First-principles data

[PBEsol] orthorhombic Ir2Ti (#65): density of states within about 0.2 eV of the Fermi level = 0.588 states/eV per atom
[MS-B86bl] cubic HfW4Zr (#216): density of states within about 0.4 eV of the Fermi level = 0.457 states/eV per atom